## PtIr9W2 (space group P4/mmm, #123)
r2SCAN results
reflectance at a wavelength of 450 nm: 66 %
reflectance at a wavelength of 550 nm: 69 %
reflectance at a wavelength of 633 nm: 68 %
reflectance at a wavelength of 650 nm: 68 %

## Ag5In2 (space group Cccm)
r2SCAN results
reflectance at a wavelength of 450 nm: 77 %
reflectance at a wavelength of 550 nm: 74 %
reflectance at a wavelength of 633 nm: 78 %
reflectance at a wavelength of 650 nm: 79 %

## Au6CuPd2 (space group C2/m, #12)
r2SCAN results
reflectance at a wavelength of 450 nm: 54 %
reflectance at a wavelength of 550 nm: 62 %
reflectance at a wavelength of 633 nm: 67 %
reflectance at a wavelength of 650 nm: 67 %

## BaLi4 (space group P63/mmc, #194)
r2SCAN results
reflectance at a wavelength of 450 nm: 78 %
reflectance at a wavelength of 550 nm: 81 %
reflectance at a wavelength of 633 nm: 81 %
reflectance at a wavelength of 650 nm: 81 %